Computed values

Compound, Space group, Theory, Result, lab value
CaAlAs, Pnma, DFT (r2SCAN), electric field gradient V_zz at Ca 1.21 ×10²¹ V/m²; electric field gradient asymmetry η at the calcium nucleus 0.09; abs(C_Q) for Ca 1.20 MHz; highest-frequency Ca NQR line 0.256 MHz; electric field gradient V_zz at Al 2.80 ×10²¹ V/m²; electric field gradient asymmetry η at the aluminum nucleus 0.52, -
tetragonal Mo2N, -, DFT (r2SCAN), shear modulus 92.4 GPa; E-modulus 253 GPa; Poisson ratio 0.37; density 9.54 g/cm3; bulk modulus 320 GPa; universal elastic anisotropy (A_U) 2.2, "density = 9.3 g/cm³ (β, tetragonal); Mo2N (fcc, Fm-3m): Young's modulus = 401 GPa (film, nanoindentation); Mo2N (phase not stated): bulk modulus = 301 GPa"